perovskite TbScO3, stress-free, space group Pnma, pseudocubic axes a ≤ b ≤ c / GGA-PBEsol (remark: the same calculation in PBEsol on the r2SCAN+rVV10 structure missed its lab check) / optical permittivity along a: 4.90 / optical permittivity along b: 4.90 / optical permittivity along c: 4.63
perovskite SrTiO₃:Ga,F (1 Ga_Ti + 1 F_O per 4 f.u.), min-energy config. found, stress = 0, SG Pm, axes apc ≤ bpc ≤ cpc / PBEsol on r²SCAN+rVV10 geometries (remark: this method missed its lab check) / optical permittivity along a: 5.47 / optical permittivity along b: 5.41 / optical permittivity along c: 5.06
a (110) superlattice of rock-salt MgO and BeO, 2 and 2 cation planes in turn, stress-free, space group P1, pseudocubic axes a ≤ b / DFT-LDA (remark: the same calculation in PBEsol on the r2SCAN+rVV10 structure missed its lab check; the rock-salt cell is probably only metastable) / optical permittivity along a: 3.10 / optical permittivity along b: 3.10 / optical permittivity along c: 3.09
Sc/Mo co-substituted rutile TiO₂ (2 Sc and 1 Mo per 8 f.u., each replacing one Ti), most stable configuration found, fully relaxed cell, orthorhombic Imm2, parent rutile axes with a ≤ b / GGA-PBEsol (remark: the same calculation in PBEsol on the r2SCAN+rVV10 structure missed its lab check) / optical permittivity along a: 5.99 / optical permittivity along b: 5.99 / optical permittivity along c: 6.72
perovskite SrTiO3, (111) film at +0.5% biaxial strain, space group Cc, pseudocubic axes a ≤ b ≤ c / PBEsol on r²SCAN+rVV10 geometries (remark: this method missed its lab check; its symmetry isn't settled) / optical permittivity along a: 6.16 / optical permittivity along b: 6.18 / optical permittivity along c: 6.18
rutile TiO₂, (001) thin film strained to match WO₂ in plane, space group I4̄, a ≤ b in the ideal rutile setting / DFT-LDA (remark: the same calculation in PBEsol on the r2SCAN+rVV10 structure missed its lab check) / optical permittivity along a: 5.72 / optical permittivity along b: 5.72 / optical permittivity along c: 7.81
anatase TiO2 with 2 Y for Ti and 2 interstitial H in 8 formula units, lowest arrangement found, stress-free, space group P1, the ideal anatase cell's axes a ≤ b / GGA-PBEsol (remark: the same calculation in PBEsol on the r2SCAN+rVV10 structure missed its lab check; the anatase cell is partly reconstructed) / optical permittivity along a: 6.03 / optical permittivity along b: 5.22 / optical permittivity along c: 5.52
rutile TiO2, (111) film strained 50% of the way to the lattice of RhO2, space group C2/m, the ideal rutile cell's axes a ≤ b / PBEsol on r²SCAN+rVV10 geometries (remark: this method missed its lab check; its symmetry isn't settled) / optical permittivity along a: 7.39 / optical permittivity along b: 7.39 / optical permittivity along c: 8.75